[r2SCAN with hybrid band edges] amorphous GaNbO4 on a 4H-SiC substrate (remark: a learned potential made the glass; this method failed a lab check: barrier for electrons): electron barrier = 0.086 eV